Computed values

Zr4C2NO (R-3m), neutral H_i, 32-atom cell by DFT (r2SCAN) → largest shift of a host atom 0.229 Å
AlZn2Ca5 (Fmmm) by r2SCAN+SOC → density of states within about 0.4 eV of the Fermi level 0.746 states/eV per atom
CaPdAs2 (Cmcm) by PET-OMat-S (machine-learned potential) → volume 21.2 Å³ per atom
Ti3IrO (I4/mcm), neutral Ti vacancy (14-fold site), 30-atom cell by PBEsol+DMFT → largest lasting moment of a d shell in the paramagnet 0.231 μB, largest instantaneous moment of a d shell 1.592 μB
CoRhSrSi2 (I-4m2), (100) surface plane, 6.0 Å film by DFT (r2SCAN) → mean distance to the nearest neighbour 2.442 Å, distance between the film's outermost nuclei 4.653 Å, shortest distance between two atoms 2.193 Å
HoOH (F-43m), (110) surface plane, 5.5 Å film by DFT (PBEsol) (remark: doubtful: the run may have ended in a false, metastable or unconverged electronic or spin state) → electron affinity 3.50 eV
Zn2PdK2Cl8 (C2/m) by DFT (PBEsol) → formation energy -1.27 eV per atom
NiPd4Fe4 (I4/mmm), (001) surface plane, 5.4 Å film by DFT (r2SCAN) → work function 4.41 eV
Cu3InO2 (Cmce), (110) surface plane, 6.9 Å film by DFT (r2SCAN) → surface energy 0.62 J/m²
Mo3WS3Te5 (Pm), neutral v_S (site 2 of 3), 24-atom cell, from the pure elements by DFT (LDA) (remark: doubtful: it includes the strain energy of another functional's geometry) → formation energy 3.74 eV
NiCo2ScC (P4/mmm), neutral v_Ni, 30-atom cell by DFT (r2SCAN) → mean outward shift of the defect site's first shell of neighbours -0.533 Å, largest shift of a host atom 0.534 Å
ZrHf2S3Se3 (P31m), sheet, 3 layers by rVV10 → cleavage energy 0.40 J/m²
In3GaAl3N7 (R3m), neutral In interstitial, 42-atom cell by r2SCAN+rVV10 (remark: doubtful) → net spin moment of the cell 0.250 μB, largest spin moment on one atom 0.026 μB
Pt5S2Se3Te5 (P3m1), neutral v_Se (site 2 of 3), 60-atom cell, from the pure elements by HSE06+D3(BJ) (remark: doubtful: it includes the strain energy of another functional's geometry) → formation energy 2.34 eV
Al3CuY3Si2 (P31m) by r2SCAN+SOC → density of states within about 0.4 eV of the Fermi level 0.390 states/eV per atom
Cu5Pt4Co (P-1), (100) surface plane, 8.5 Å film by vdW-DF-C09 → work function 5.09 eV
AuPd2La (Pmma), Ba_La, 1 in 8 by DFT (PBEsol) → density of states within about 0.4 eV of the Fermi level 0.385 states/eV per atom
Sn3CuAu2 (C2/m), (100) surface plane, 6.5 Å film by r2SCAN+SOC → density of states within about 0.2 eV of the Fermi level 0.425 states/eV per atom
CdZn7S6Se2 (P1), P substituting for Se (next to 4 Zn), 1 in 4 by r2SCAN+SOC (remark: doubtful: it includes the strain energy of another functional's geometry) → substitution energy 2.15 eV
GeI2 (germanium diiodide) (P63mc) by DFT (LDA) → mean electron effective mass 0.26 electron masses
Sr2Nb2O7 (C2/m) by DFT (PBEsol) → calculated smallest direct gap 4.182 eV [experiment: Sr2Nb2O7 (layered perovskite, Cmc21): band gap 3.9 eV]
Si3C2Ge (Pmn21), neutral Si_Ge, 24-atom cell, from the pure elements by hybrid DFT (HSE06) (remark: doubtful: it includes the strain energy of another functional's geometry) → formation energy -0.19 eV
theta-CuAl2 (I4/mcm), Ni_Al, 25% Ni by MN15-L → density of states within about 0.4 eV of the Fermi level 0.394 states/eV per atom
Cr3N (P6322), (11-20) surface, 6.9 Å film by DFT (r2SCAN) → surface energy 2.98 J/m²